First-principles data

With LAK, we obtain for ordered In<sub>0.2</sub>Sc<sub>0.8</sub>N (space group I4/m, #87) (under biaxial strain of +1.5% in the (001) plane) (remark: doubtful) a conduction-band effective mass of 0.55 m0.
Calculations on zircon lutetium orthovanadate with DFT-r2SCAN yield a conduction-band effective mass of 1.18 m0.
Calculations on α-sodium cobalt oxide (uniaxial strain ε = -1% along [1-100]) with GLLB-SC yield a conduction-band effective mass of 1.41 m0.
Calculations on LaSO (space group Cmce, #64) (under biaxial strain of -1.2% in the (010) plane) with DFT-PBEsol yield a conduction-band effective mass of 0.63 m0.